Sn3S4Se2 (Cm) was studied in PBEsol (remark: doubtful: it includes the strain energy of another functional's geometry), where its energy relative to the C2/m order with 39% unlike pairs equals 2.406 meV/atom.